First-principles data

Compound & Space group & Functional & Remark & Result \\
\hline
monoclinic Cu2Se5Y2Zn & Cm, No. 8 & AM05 & - & mean electron effective mass 0.24 m_e \\
orthorhombic MgO4SnZn & Imma, No. 74 & r2SCAN+rVV10 & doubtful: it includes the strain energy of another functional's geometry & formation energy -2.19 eV/atom \\